Simulation summary

Compound  Symmetry  System  Theory  Lowest optical phonon at the zone centre (negative if imaginary) [cm⁻¹]
GaInSc2Se6  R3  -  SevenNet-l3i5 (machine-learned potential)  29.10
SnSi5Ge6  P3m1  -  SevenNet-l3i5 (machine-learned potential)  34.68
GeZnO2  Pmn21  -  MACE-MPA-0 (machine-learned potential)  31.06
SrCaAlTaO6  F-43m  -  PET-OMat-S (machine-learned potential)  -138.0
Al2AsSb  R3m  -0.75% equibiaxial strain in (0001)  PET-OMat-S (machine-learned potential)  58.28
NiRuSi2  P4/mmm  pressurized to 6 GPa  r2SCAN meta-GGA  134.2
Al4C2Ge  R3m  -  PET-MAD-S 1.6 (machine-learned potential)  65.05
TiCoSi  P-62m  -  DFT (PBE)  96.19